Simulation summary

## adsorbate-free Cu (111) facet, surface Cu atom (bonded to H and 9 Cu, and to Si of the adsorbate; 0.2 Å above the adsorbate-free surface's top heavy atom) beside the adsorbed product of the step SiH2* → SiH* + H* (earlier: SiH4 dissociates at its bond to H, then the fragment gives H to the face), coverage 1.14 per nm²
PBEsol ΔSCF on r2SCAN+rVV10 geometries results
remark: its lab check passed, but had no case like this; the product may have lower forms
Cu 2p3/2 BE (vs. E$_F$, one-point calibration to experiment): 932.74 eV
ΔE$_B$(Cu 2p3/2) relative to the substrate line: -0.07 eV

## O interstitial at the (2 $\bar{3}$ 5)/($\bar{1}$ 0 $\bar{1}$) asymmetric GB (104°) of NiSi (MnP structure), site ranked 49 of 156 from the most stable by a learned potential, 0.79 solute atoms per nm²
RPBE results
remark: not checked against measurements; may depend on the cell's size
segregation energy ΔE$_{seg}$ from the energetically preferred site in bulk NiSi (negative = attractive): -0.77 eV

## molybdenum phosphide (space group P$\bar{6}$m2, No. 187), free-standing (11$\bar{2}$0) nanofilm (thickness 1.13 nm), 7 atomic layers, with 5.6 H atoms/nm² adsorbed in an ordered layer on the top face, 300 K, current along [0001]
PBEsol on rescaled r2SCAN geometries results
remark: not checked against measurements; functionals differ widely on its moments
ballistic conductance per unit width G/W: 7.36 G₀/nm
ballistic conductance per unit cross-sectional area: 0.507 ×10¹⁵ S/m²
ballistic conductance per unit area relative to bulk: 0.669
conductivity normalised by its bulk value at the same constant τ: 0.259
relative contribution of the majority spin channel to the total ballistic conductance: 54 %

## AlN:Ti,C (layered hexagonal, planarity enforced, Ti = 2.08% of cations, C = 2.08% of anions), stress-free, one quasi-random Al47TiCN47 cell
DFT-r2SCAN results
remark: not checked against measurements
relative energy with respect to the wurtzite phase: 215.8 meV per formula unit

## gaseous CoCp(OH2), name: aqua(cyclopentadienyl)cobalt
G0W0@ωB97X-D3(BJ)//ωB97X-D3(BJ) results
remark: not checked against measurements
negative of the energy of occupied level 19 relative to vacuum, counted from the highest, degenerate levels grouped: 26.0 eV
negative of the energy of occupied level 20 relative to vacuum, counted from the highest, degenerate levels grouped: 34.3 eV

## ruthenium monosilicide (space group Pm$\bar{3}$m, No. 221), Rh diffusion by exchange with a vacancy, on Ru's site, paired with a vacancy of Ru
PBEsol on r2SCAN geometries results
remark: not checked against measurements
vacancy–solute binding energy, positive for attraction: 0.20 eV

## zinc-blende ZnS (space group F-43m), Au on Zn's site, in its lowest form at each charge
DFT-HSE06 results
remark: the spin is unsure; not checked against measurements
change in charged-state formation energy at E$_F$ = VBM, q = +1, hydrostatic ΔV/V = -1.5%: 53 meV
change in charged-state formation energy at E$_F$ = VBM, q = +1, hydrostatic ΔV/V = +1.5%: -52 meV
strain-induced change in formation energy of the defect in charge state +1 with the Fermi level at the valence band maximum, most favourable orientation, (001) biaxial strain of -2%: 25 meV
strain-induced change in formation energy of the defect in charge state +1 with the Fermi level at the valence band maximum, most favourable orientation, (001) biaxial strain of +2%: -31 meV
formation enthalpy change of the defect in charge state +1 with uniaxial loading along [110] to -1% strain, preferred orientation, Fermi energy at the valence-band edge: 44 meV
formation enthalpy change of the defect in charge state +1 with uniaxial loading along [110] to +1% strain, preferred orientation, Fermi energy at the valence-band edge: -34 meV

## monoclinic zirconium oxide, Rh incorporated on the Zr sublattice, charge -2, spin 1/2, about C1 symmetry, nucleus: O with 3 Zr at 2.04 to 2.20 Å, 4.63 Å from the atom with the most spin
r2SCAN on HSE06 geometries results
remark: this charge is never the stable one; the sign means little, as η is near 1
nuclear quadrupole coupling constant of ¹⁷O: -0.80 MHz